Simulation summary

We ran HSE06 on CuAuAl2Te4 in I-4 and found that its high-frequency relative permittivity is 8.52, its refractive index (RI) is 2.92, its optical birefringence is 0.021, its reflectivity below the band gap is 0.240 and its clamped-ion polarisability is 38.6 Å³ per formula unit.

When Sr4Ir6O19 in I23 is calculated with r2SCAN (remark: without LO-TO splitting), the highest Γ-point phonon frequency is 718 cm^-1.